Simulation summary

PET-OMat-S (machine-learned potential) gives Ag substituting for Ru in RuPt (R-3m) (under +1% of biaxial strain in the (0001) plane ({111} on the underlying cubic axes), 1 in 16) a substitution energy of 0.61 eV.

DFT-PBE gives a Ga_In center (site 1 of 3) in ScIn3O6 (scandium indium oxide) (R3, #146) (1-in-9 replacement) a substitution energy of -0.39 eV.

DFT-PBEsol gives a Sn_In center in Ga4In2P3Sb3 (Pmm2, #25) (1-in-4 replacement) a substitution energy of 0.65 eV.

DFT (LDA) predicts that a Ga_Pt center in vacancy-ordered double perovskite PtCs2I6 (1-in-4 replacement) (remark: doubtful: it includes the strain energy of another functional's geometry) has a substitution energy of -0.35 eV.

PET-OMat-S (machine-learned potential) predicts that a Mg_Al center in In2GaAlO6 (indium gallium aluminum oxide) (R3, #146) (1-in-4 replacement) has a substitution energy of 2.05 eV.

SCAN gives a Ge_Sb center (next to 4 Al) in Al3GaPSb2As (Pm, #6) (1-in-8 replacement) (remark: doubtful: it includes the strain energy of another functional's geometry) a substitution energy of 0.80 eV.

DFT-PBEsol predicts that a Br_S center in zincblende ZnS (1-in-16 replacement) (remark: doubtful) has a substitution energy of 2.00 eV.

DFT-PBEsol predicts that a Pb_Sb center in Pt2Bi3Sb (platinum bismuth antimonide) (R-3, #148) (1-in-4 replacement) has a substitution energy of 0.60 eV.

DFT (LDA) gives a Se_S center (site 3 of 6) in W2SnS6 (tungsten tin sulfide) (P3m1, #156) (1-in-24 replacement) (remark: doubtful: it includes the strain energy of another functional's geometry) a substitution energy of 0.75 eV.

DFT (LDA) predicts that an Al_Si center (site 2 of 2) in ordered Ge1.5Si1.5N4 (C2, #5) (1-in-6 replacement) (remark: doubtful: it includes the strain energy of another functional's geometry) has a substitution energy of 0.98 eV.

DFT-PBEsol predicts that a Zn_Al center (next to 2 P and 2 Sb) in Al3PSb2 (Cm, #8) (1-in-15 replacement) (remark: doubtful) has a substitution energy of 0.65 eV.

PBE+D4 gives Te substituting for P (site 2 of 3) in Al4P3As (R3m) (1 in 12) (remark: doubtful: it includes the strain energy of another functional's geometry) a substitution energy of 1.41 eV.

DFT-r2SCAN gives a Ge_Si center (next to 1 Mo, 3 Nb, 9 Si and 1 Ti) in TiNb2MoSi8 (titanium niobium molybdenum silicide) (C222, #21) (1-in-16 replacement) a substitution energy of 0.47 eV.

DFT-PBEsol gives a Hf_In center (site 2 of 3) in In3GaAlSb5 (indium gallium aluminum antimonide) (R3m, #160) (1-in-12 replacement) (remark: doubtful) a substitution energy of 1.11 eV.

PBE+D3 predicts that a Bi_Te center in trigonal Te (1-in-27 replacement) (remark: doubtful) has a substitution energy of -0.28 eV.

PBE+D3(BJ) gives a Sn_In center in ordered In0.25Ga0.75Te (P3m1, #156) (1-in-4 replacement) a substitution energy of 0.70 eV.